| crystal | space group | functional | result |
|---|---|---|---|
| Mn2Si(P2O7)2 | C2/c, #15 | r2SCAN+U | Mn RMS displacement per axis at 298 K 0.090 Å; Si RMS displacement per axis at 298 K 0.070 Å; P RMS displacement per axis at 298 K 0.078 Å; O RMS displacement per axis at 298 K 0.105 Å |
| AgTeO4 | P21/c, #14 | r2SCAN meta-GGA | Ag RMS displacement per axis at 298 K 0.077 Å; Te RMS displacement per axis at 298 K 0.056 Å; O RMS displacement per axis at 298 K 0.082 Å |